Ca5Sn3 (P63/mcm) by r2SCAN meta-GGA → ω_p 1.82 eV, rms band velocity at the Fermi level 2.24 ×10⁵ m/s, product of resistivity and mean free path 35.1 ×10⁻¹⁶ Ω m², smallest intraband plasma frequency 1.28 eV, maximum Drude plasma frequency 2.58 eV, ρλ product along the best axis 18.4 ×10⁻¹⁶ Ω m²
Pt3Ti2Mg (Cmmm) by r2SCAN meta-GGA → ω_p 2.53 eV, rms band velocity at the Fermi level 2.65 ×10⁵ m/s, product of resistivity and mean free path 23.4 ×10⁻¹⁶ Ω m², smallest intraband plasma frequency 2.14 eV, maximum Drude plasma frequency 2.75 eV, ρλ product along the best axis 21.3 ×10⁻¹⁶ Ω m²
Ge2SbS3 (P2_1/m) by r²SCAN+rVV10 → ω_p 1.90 eV, rms band velocity at the Fermi level 3.86 ×10⁵ m/s, product of resistivity and mean free path 57.0 ×10⁻¹⁶ Ω m², smallest intraband plasma frequency 0.72 eV, maximum Drude plasma frequency 2.69 eV, ρλ product along the best axis 28.2 ×10⁻¹⁶ Ω m²
Ti3Hf2Si4 (P2_1/c) by r2SCAN meta-GGA → ω_p 2.99 eV, rms band velocity at the Fermi level 3.23 ×10⁵ m/s, product of resistivity and mean free path 18.6 ×10⁻¹⁶ Ω m², smallest intraband plasma frequency 2.64 eV, maximum Drude plasma frequency 3.39 eV, ρλ product along the best axis 14.3 ×10⁻¹⁶ Ω m²